Computed values

With PBEsol, we obtain for YSeS (space group P4/nmm, #129) a magnetic moment of 0.00 μB per atom.